When a nearest-neighbor As(Si)–Hᵢ pair in 4H-SiC (P6₃mc) (quasi-cubic (k) Si site, total magnetic moment 1 μB for q = +1 and 0 μB for q = 0, metastable configuration for q = +1) is calculated with HISS (remark: one charge is never the lowest (negative U); such values missed their lab check), the PL FWHM (0 K, electron capture, initial charge +1) is 0.55 eV.

We ran HSE06 hybrid DFT on the Nᵢ defect in monoclinic ZrO₂ (net spin moment: 0 μB for charge -1, 1 μB for charge -2) (remark: a lower electronic state was found; one charge is never the lowest (negative U); one vibration describes it poorly; the host also self-traps holes; from an extrapolated curve; such barriers missed their lab check, and real ones can be far lower) and found that its Marcus-theory energy barrier to hole capture, initial charge -2 is 0.18 eV.

When the gas-phase protolysis Sc(Me-amd)Cp2 + N2H4 → Sc(NH2NH)Cp2 + HMe-amd (HMe-amd: N,N'-dimethylacetamidine, Me-amd: N,N'-dimethylacetamidinate) is calculated with ωB97M-V//ωB97X-D3(BJ) (remark: this method missed its lab check on activation energies; the saddle lies below the separated products), the ΔH‡ (298 K, singlet path, vs. separated reactants) is -10.9 kJ mol⁻¹.

When the etch step (*O)SiF3 + HCl(g) + NH3(g) → *OH + NH3(g) + SiClF3(g) (HCl breaking the last Si-O back bond, with NH3 as the proton's relay; once the site has reacted with 2 HF) on α-cristobalite SiO₂(101) surface with 4.9 single silanols/nm² (in-plane cell area of 1.63 nm²) is calculated with rev-vdW-DF2//r2SCAN+rVV10 (remark: r2SCAN+rVV10 missed its lab check on barriers; a higher saddle may lie on the way; the saddle covers only a later part of the step), the transition-state energy relative to the separated reactants is -0.39 eV.

We ran LAK on r2SCAN geometries on a Ga atom (bonded to 4 O; 3.26 Å from the defect) at an O vacancy holding one H (charge -1; as H on metal; the missing O was bonded to 3 In and 1 Zn; nearest metals In at 1.8 Å, In at 2.2 Å, Zn at 2.2 Å, In at 2.3 Å and Zn at 3.7 Å) in a-InGaZnO (In:Ga:Zn = 2:1:2) (remark: such values missed their lab check; a learned potential made the glass; it may ionize in a larger cell; metals trap two of the electrons, and in HSE06 such forms are almost never as stable as charge +1) and found that its quadrupole interaction constant C_Q of the ⁷¹Ga nucleus is 12.9 MHz.

When Al on Ga's site next to Ca on Ga's site in β-Ga2O3 (C2/m) (charge +1, spin 1, on the Ga site with 6 O at a mean 2.00 Å and the Ga site with 6 O at a mean 2.00 Å, about C1 symmetry, nucleus: Ga with 4 O at 1.80 to 1.92 Å, 3.86 Å from the atom with the most spin) is calculated with HSE06 hybrid DFT (remark: the isotropic part lacks core polarization), the gallium-69 hyperfine parameter along the principal axis of weakest coupling is -34.7 MHz, the ⁶⁹Ga A-tensor eigenvalue of intermediate magnitude is -36.7 MHz and the principal value of A(⁶⁹Ga) with the greatest magnitude is -38.4 MHz.

We ran r2SCAN meta-GGA on an extra O atom in amorphous Ta39Al14N47 (in one cell, at the most stable site, with nearby atoms Al 1.78, Al 1.81, Ta 2.18, Ta 2.29 Å away, without zero-point energy) (remark: not checked against measurements; a most stable site has a host atom moved to another place, and a lower one may have been missed; a learned potential made the glass) and found that its E_sol (most stable site, per atom, vs. triplet O₂ gas) is -4.60 eV.

When the cyclic fragment cyclo[CH₂CH₂CH₂CHCHCH] adsorbed at the Si/Ti-terminated (131) facet of C54-TiSi₂, with a < b < c is calculated with rev-vdW-DF2, the Bader charge on the adsorbate (net) is -0.69 e, the work function change upon adsorption at one adsorbate per 1.11 nm² is -0.60 eV and the highest-frequency harmonic mode of the adsorbate is 3036 1/cm.

We ran HSE06 ΔSCF on r2SCAN+rVV10 geometries on a C atom (in CH3; bonded to 3 H, and to Al of the surface) of reacted GaMe3 (split into C2H6Ga (on Al and F) and CH3 (on Al)) on AlN(0001) with a 3:4 ratio of adsorbed F to top-layer Al (at a coverage of 1.00/nm²) (remark: its lab check passed, but had no case like this; the slab has an unscreened polarization field; the slab's own field lowers the top's lines by roughly 0.55 eV against the substrate's; other products may be lower) and found that its C 1s binding energy (referenced to the vacuum level of the adsorbate-free surface, calibrated to one measured line) is 288.57 eV.

We ran DFT-LDA on polar orthorhombic (Pca21) ZrO2 with Al on 3.12% of the cation sites and V on 3.12% of the cation sites (stress-free, one quasi-random Zr30AlVO64 cell) (remark: not checked against measurements) and found that its one third of the trace of the optical dielectric tensor is 5.59.

When an O atom (bonded to 3 Ga at 1.87 to 1.91 Å) in a-InGaZnO (In:Ga:Zn = 2:3:1) (melt-quench model no. 5, without defects) is calculated with r2SCAN meta-GGA (remark: such values missed their lab check; a learned potential made the glass), the nuclear quadrupole coupling constant C_Q of ¹⁷O is 5.80 MHz and the EFG asymmetry parameter η is 0.10.

We ran r2SCAN+rVV10 on sphalerite-type GaN with Mg and Ta occupying 16.7% and 8.33% of the cation sublattice, respectively (unstressed, disorder represented by a single Ga₃₆Mg₈Ta₄N₄₈ quasirandom cell) (remark: not checked against measurements) and found that its ΔE relative to wurtzite is 80.7 meV per formula unit.

We ran r2SCAN ΔSCF on r2SCAN+rVV10 geometries on a C atom (in C4H10AlO; bonded to 3 H and C; 1.4 Å above the adsorbate-free surface's top heavy atom) of the adsorbed product of the step O-H* + AlMe2(OiPr) → O-AlMe(OiPr)* + CH4 on chlorinated α-Al2O3(0001), with 5.1 terminal Cl and 5.1 bridging OH per nm² (coverage 0.73 per nm²) (remark: its lab check passed, but had no case like this; the product may have lower forms) and found that its C 1s binding energy (referenced to the vacuum level of the adsorbate-free surface, calibrated to one measured line) is 290.82 eV.

When the rupture of the Si–N linkage of Si(NH₂)F₂-NHSiH₃, a molecular model of silicon nitride, by HF together with HCl in aqueous medium (associative route in 1 M pre-associated etchant with 3 extra explicit solvent waters) is calculated with ωB97M-V/SMD//B3LYP-D4 (remark: this method missed its lab check; in ωB97M-V/SMD it lies below a neighboring minimum, so is no barrier from that side), the free-energy change at 25 °C on going from the isolated reactants to the third transition state (formation of the Si-O bond) is -53.5 kJ mol⁻¹.

When SiH(OSiH₃)(SiH₃)-SiH₃ as a cluster model of native oxide on Si, Si-Si bond oxidized by H₂O₂(aq) with HCl(aq) (3 extra explicit water molecules, etchant 1 M with components pre-complexed, non-lowest alternative, multi-step oxidation) is calculated with ωB97M-V/C-PCM//B3LYP-D4 (remark: this method missed its lab check), the Gibbs free energy barrier at 25 °C (largest rise from the reactants or any preceding minimum) is 131.9 kJ mol⁻¹.

When NH₂/NH₃-terminated GaN(0001) (3:1, one ligand on every top Ga) after HF adsorption at 1.9 nm⁻² (cell area 1.05 nm²) is calculated with r2SCAN+rVV10 (remark: the polar slab has an unscreened field), the shift of the vacuum level from the unmodified surface, relative to the potential deep in the slab is -0.27 eV.

We ran HISS on a Si vacancy with added H near the interface of HfO2 on Si(001) (3.1 Å into the Si from interface 1, the upper (001) face of Si against HfO2) (remark: one site in one model; the passivant doesn't stay bonded at the defect; includes a wider rearrangement of the stack; its rebonding leaves an atom further out short of a bond; the defect moves or rebonds away from this site; its depth differs with its charge; the same calculation in HSE06 missed its lab check) and found that its Fermi energy relative to the Si VBM at which charge states +3 and +2 are equally stable is 0.75 eV.

We ran optB88-vdW//rev-vdW-DF2 on the surface reaction RuCl₂(CO)₂_ads → RuCl(CO)₂_ads + Cl_ads on RuAl(110), Al/Ru termination (remark: this method puts whole depositions too far uphill) and found that its reaction energy with each species adsorbed separately is -0.08 eV.

When an In atom (bonded to 6 O; 3.92 Å from the defect) at interstitial H (charge -1; as H on metal; nearest metals Zn at 1.8 Å, In at 1.8 Å, In at 2.7 Å, Zn at 3.3 Å and Zn at 3.3 Å) in a-InGaZnO (In:Ga:Zn = 3:2:1) is calculated with LAK on r2SCAN geometries (remark: such values missed their lab check, which had only other elements; a learned potential made the glass; usually not the lowest form at this charge), the ¹¹⁵In NQCC (C_Q) is -316 MHz.

We ran RPBE//rev-vdW-DF2 on the SiH₃ adsorbate on Mo(321) precovered with acetylacetonate (acac) at an areal density of 1.8 nm⁻² (1.67 nm² cell, acac: acetylacetonate) (remark: the same calculation in rev-vdW-DF2 missed its lab check on clean surfaces; the layer has a lower arrangement that the search missed; the clean surface's cell may differ in width) and found that its change in E_ads with respect to the pristine surface (positive = less strongly bound) is -0.09 eV.

We ran r2SCAN meta-GGA on an O atom (bonded to 3 In and 1 Zn; 3.42 Å from the defect) at an O vacancy (charge 0; the missing O was bonded to 1 In and 2 Zn; nearest metals Zn at 1.6 Å, In at 1.6 Å, Zn at 1.9 Å, Ga at 3.4 Å and Ga at 3.6 Å) in a-InGaZnO (In:Ga:Zn = 1:2:1) (remark: such values missed their lab check; a learned potential made the glass) and found that its nuclear quadrupole coupling constant C_Q of ¹⁷O is -1.09 MHz and its EFG asymmetry parameter η is 0.33.

We ran LAK on r2SCAN geometries on an O atom (bonded to 2 Ga and 1 Zn; 2.99 Å from the defect) at an O vacancy holding one H (charge -1; as H on metal; the missing O was bonded to 3 Ga; nearest metals Ga at 1.9 Å, Ga at 2.0 Å, Ga at 2.5 Å, Ga at 2.9 Å and Zn at 3.0 Å) in amorphous gallium zinc oxide with an atomic Ga:Zn ratio of 5:1 (remark: such values missed their lab check; a learned potential made the glass; metals trap two of the electrons; includes a lasting rearrangement of the glass; the sign means little, as η is near 1) and found that its nuclear quadrupole coupling constant C_Q of ¹⁷O is -4.41 MHz.

We ran r2SCAN+rVV10 on iPrOH adsorbed on hydroxylated monoclinic HfO2(001), with 7.6 bridging OH per nm² (coverage 0.95 × 10¹⁴ cm⁻², molecular state) and found that its Bader charge on the adsorbate (net, positive for electron loss) is 0.03 e and its vacuum level shift upon adsorption is -0.68 eV.

We ran detailed balance with unit sticking on optB88-vdW//rev-vdW-DF2 on SiF₃CH₃* on Pt(111) (remark: the same calculation in rev-vdW-DF2 missed its lab check on binding energies) and found that its log10(k_des/s⁻¹) at 200 °C is 11.6, its log10(k_des/s⁻¹) at 300 °C is 12.2 and its log10(k_des/s⁻¹) at 400 °C is 12.5.

We ran r2SCAN meta-GGA on Ar diffusing interstitially in Ru (P6₃/mmc) (highest saddle point for diffusion in the (001) plane, Ar coordinated by 7 Ru) and found that its lower local-mode energy ħω_⊥ of argon transverse to the path (frozen host) is 58 meV and its higher vibrational energy ħω of Ar perpendicular to the migration path (host atoms fixed) is 60 meV.

When an F atom (bonded to Si of the surface; one of 2 alike) of reacted SF6 (split into F4S (with no bond to the surface) and 2 × F (on Si)) on Si(100)-(2×1), with one NH2 and one H on each dimer, and every NH2 on the same side of the row (coverage 0.85 per nm²) is calculated with r2SCAN on r2SCAN+rVV10 geometries (remark: other products may be lower), the Bader atomic charge q(F) in the electronic ground state is -0.85 e, the Bader charge of F with the core hole (hole charge included) is -0.04 e, the gain in QTAIM electron population of the adsorbate due to the core hole (exaggerates the charge transfer) is 0.19 and the CLS_max − CLS_min for F 1s over like atoms (initial state) is 0.22 eV.

We ran r2SCAN+rVV10 on rev-vdW-DF2 geometries on an ordered monolayer of the sulfonic acid C12H26O3S (R-SO3H → RSO3* + H*, R = dodecyl, H* on a surface anion) on bare (100)-oriented MgO surface (coverage 3.25 molecules nm⁻², 2 per surface cell) (remark: this kind of calculation missed its lab check; such changes were mostly too negative) and found that its change in work function after coating, taken as the vacuum-level step with band bending neglected is 1.43 eV.

When Hf₀.₂₅Zr₀.₇₅O₂ (Pca2₁) doped with Ti at 3.12% of the cation sublattice (stress-free, single Zr₂₄Hf₇TiO₆₄ special quasirandom structure, collective polarization reversal through the nonpolar tetragonal intermediate) is calculated with DFT-LDA (remark: not checked against measurements), the barrier height for polarization switching is 44.4 meV per formula unit, the ΔE between final and initial polarization states, E_final − E_initial, with dopants kept on their original sites is 0.3 meV per formula unit and the spontaneous polarization Ps (half the switched charge along c) is 56.7 μC/cm².

When the reaction Al(hfac)* → Al* + hfac* on Rh(100) (hfac: hexafluoroacetylacetonate) is calculated with rev-vdW-DF2 (remark: a lower path, on which other bonds change too, may exist), the dTS(Al-O), breaking bond is 3.49 Å, the imaginary frequency of the transition state (magnitude, rigid slab) is 95 1/cm, the net QTAIM charge on the adsorbate in the transition state is 0.02 e and the ZPE(TS) − ZPE(reactant state) is -0.02 eV.

We ran transition-state theory with Eckart tunneling on ωB97M-V//ωB97X-D3(BJ) on the gas-phase ligand-exchange reaction SnH₂(CH₃)₂ + BH₃ → SnH₃(CH₃) + BH₂CH₃ (remark: not checked against measurements) and found that its log₁₀ of the rate coefficient in cm³ molecule⁻¹ s⁻¹ at 100 °C in the high-pressure limit is -17.8, its log₁₀ of the rate coefficient in cm³ molecule⁻¹ s⁻¹ at 200 °C in the high-pressure limit is -16.8, its log₁₀ of the rate coefficient in cm³ molecule⁻¹ s⁻¹ at 300 °C in the high-pressure limit is -16.2 and its log₁₀ of the rate coefficient in cm³ molecule⁻¹ s⁻¹ at 400 °C in the high-pressure limit is -15.7.

When the Pd(Si) defect in beta-Si₃N₄ (charge -1, spin 3/2, about Cs symmetry, nucleus: N with 3 Si at 1.72 to 1.73 Å, 4.49 Å from the atom with the most spin) is calculated with PBEsol on HSE06 geometries (remark: the ground state is unsure), the ¹⁴N Fermi contact hyperfine constant is 1.57 MHz, the dipolar hyperfine coupling T of ¹⁴N (A∥ = A_iso + 2T) is 0.51 MHz, the ¹⁴N nuclear quadrupole coupling constant is -2.06 MHz and the site spin magnetisation (Voronoi-cell integration) is 0.029 electrons.

We ran harmonic transition-state theory on r2SCAN+rVV10//rev-vdW-DF2 on the reaction RhF3* → RhF2* + F* on Al/Rh-terminated RhAl(110) precovered with 3.0 Cl per nm² (1.01 nm² cell) (remark: the same calculation in rev-vdW-DF2 missed its lab check on clean surfaces' barriers; the saddle has no imaginary mode on a rigid slab; the saddle is mainly another motion than the bond's breaking; further bonds break past the saddle) and found that its decadic logarithm of the forward rate coefficient in s⁻¹ at 200 °C is 10.1, its decadic logarithm of the forward rate coefficient in s⁻¹ at 300 °C is 10.8, its decadic logarithm of the forward rate coefficient in s⁻¹ at 400 °C is 11.3 and its log10(k_rev/s⁻¹) at 300 °C, per site at unit coverages is 6.5.